Simulation summary

Q: What does r2SCAN give for BaSnTe2 in #123 (remark: doubtful: the cell and its end members may not have kept one structure)?
A: The mixing enthalpy with respect to Fm-3m SnTe and Fm-3m BaTe is 101.3 meV per atom.